Crystal  Symmetry  System  Method  Remark  Result
brucite MDH  P-3m1  scheme: MBD-FI, parts: layers  HSE06 without dispersion (on r2SCAN+rVV10's structures)  -  exfoliation energy (HSE06, no vdW correction) 9.1 meV/Å²
ZrAuZn2  Fm-3m  (331) surface  DFT (r2SCAN)  -  work function Φ 4.33 eV
Y3Rh2Au3  P-62m  (11-21) face  DFT (r2SCAN)  -  E_surf 1.14 J/m2
Sc2HfN  Immm  (103) face  r2SCAN+rVV10  -  work function Φ 3.25 eV
NpTaO4  C2/c  -  DFT (r2SCAN)  -  elongation of the Wulff polyhedron 1.17; equilibrium morphology flatness 1.265; Wulff area fraction of the main facet family 24 %; weighted surface energy γ̄ (Wulff shape) 1.00 J/m2; formation energy at a particle size of 5 nm -3.255 eV atom⁻¹; sphericity of the Wulff shape 0.92
Rh3Te8  R-3  -  DFT (r2SCAN)  -  heat of formation -0.39 eV atom⁻¹
Ru3Sn  P4/mmm  -  DFT (r2SCAN)  the magnetic order is undecided  net spin moment 0.00 μ_B/atom
RuSeS  P213  (210) surface  DFT (r2SCAN)  may be polar  E_surf 1.46 J/m2